## vanadium copper rhenium arsenide V<sub>4</sub>CuRe<sub>3</sub>As<sub>4</sub> (I4mm)
DFT (PBEsol) results
energy of formation: -0.07 eV/atom